First-principles data

## Ag1 Ca1 O2 [P4/mmm, No. 123]
r2SCAN results
density of states within about 0.2 eV of the Fermi energy: 0.330 states/eV per atom
average Fermi velocity: 5.621 10⁵ m/s

## V4Nb4Mo [I4/mmm]
PET-OMat-S (machine-learned potential) results
remark: without LO-TO splitting
ω$_{max}$(Γ): 233 1/cm

## Lu2 Nb1 O7 Sc1 [Cm, No. 8]
PBEsol results
volume per atom: 15 Å³/atom

## Sc3Ag3Te2Se4 [C2/m], +1.12% shear strain between [001] and [010]
HSE06 results
mean NN distance: 2.753 Å
minimum first-shell distance around Se: 2.674 Å
longest Se–neighbour distance in the first coordination sphere: 3.008 Å

## Fe5 Sn1 [Cmmm, No. 65], on the lattice of Fe5Ge
PBEsol+DMFT results
maximum long-time d-shell magnetic moment in the paramagnetic phase: 2.147 μB
largest instantaneous d-shell magnetic moment: 2.499 μB

## Ag1 Au2 Cs1 Se2 [C2/m, No. 12], C2/m order with 33% unlike pairs
PBEsol results
total energy with respect to the C2/m configuration with 67% unlike-atom pairs: 8.439 meV/atom

## Cs2RhCl2Br4 [I4/mmm]
PBEsol results
volume per atom: 31 Å³/atom

## C5 Nb2 Si2 Zr1 [P3m1, No. 156]
MS2 results
density of states within about 0.2 eV of the Fermi energy: 0.343 states/eV per atom

## Hf2 Ir3 Mo1 Ti2 [I$\bar{4}$m2, No. 119], +1% biaxial strain in the (001) plane
r2SCAN results
unit cell dimension a: 4.581 Å
c lattice constant: 12.52 Å
density ρ: 14.23 g cm⁻³
mean NN distance: 2.766 Å
minimum first-shell distance around Ti: 2.763 Å
longest Ti–neighbour distance in the first coordination sphere: 3.240 Å

## Ge2 H8 N2 [P2$_{1}$/c, No. 14], at 2 GPa
rVV10 results
volume per atom: 10 Å³/atom

## Pt2CoPdNi4Si4 [Amm2], +1% biaxial strain in the (001) plane, other dimensions held
optB86b-vdW results
density of states within about 0.4 eV of the Fermi energy: 0.383 states/eV per atom

## RhNi6Au [P4/mmm]
PBEsol results
density ρ: 11.57 g cm⁻³
mean NN distance: 2.516 Å
unit cell dimension a: 3.598 Å
c lattice constant: 7.225 Å
average Au-site bond length (12 nearest neighbors): 2.577 Å

## Al4 As4 S1 Zn1 [R3m, No. 160], -2.4% biaxial strain in the (0001) plane
HSE06 results
unit cell dimension a: 3.898 Å
c lattice constant: 49.29 Å
density ρ: 3.879 g cm⁻³
mean NN distance: 2.385 Å
minimum first-shell distance around Zn: 2.411 Å
longest Zn–neighbour distance in the first coordination sphere: 2.418 Å

## Cr1 Cs1 Te2 [R3m, No. 160], at 1 GPa
HSE06 results
calculated band-gap energy: 1.1 eV

## Ir2 P2 Sr1 [I4/mmm, No. 139], -1.5% uniaxial strain along [110]
PBEsol results
volume per atom: 18 Å³/atom

## As2 Si2 Ta1 V1 [P4mm, No. 99]
PBEsol results
density of states within about 0.2 eV of the Fermi energy: 0.260 states/eV per atom

## Ir1 Ni1 Pt2 Si4 [Pm, No. 6]
PBEsol results
density of states within about 0.2 eV of the Fermi energy: 0.246 states/eV per atom

## Co1 Mo1 Ti3 V3 [Fmm2, No. 42]
r²SCAN+rVV10 results
density of states within about 0.4 eV of the Fermi energy: 1.127 states/eV per atom
relative energy vs. R$\bar{3}$ ordering: 8.008 meV/atom

## Pt1 Ru4 V5 [P4/mmm, No. 123]
LAK results
remark: doubtful: it includes the strain energy of another functional's geometry
enthalpy of formation: -0.4 eV per atom

## I2 La2 Pb1 [R$\bar{3}$m, No. 166]
evGW0@r²SCAN results
calculated lowest direct bandgap: 1.016 eV
median energy of optical transitions: 2.676 eV

## SrCoPdO6 [P-31m], +2% uniaxial strain along [0001]
r2SCAN results
remark: doubtful
magnetic moment: 0.1 Bohr magnetons per atom

## Fe1 Mn2 N1 Pd1 [P4/mmm, No. 123]
PBEsol+SOC results
magnetic moment: 1.6 Bohr magnetons per atom

## Ga2 Nb1 O8 Ta1 [Cmmm, No. 65], at 6 GPa
r2SCAN results
volume per atom: 11 Å³/atom

## La1 Ni2 Pd3 [P6/mmm, No. 191]
r2SCAN results
density ρ: 9.528 g cm⁻³
mean NN distance: 2.640 Å
unit cell dimension a: 5.333 Å
c lattice constant: 4.073 Å
average Pd-site bond length (8 nearest neighbors): 2.610 Å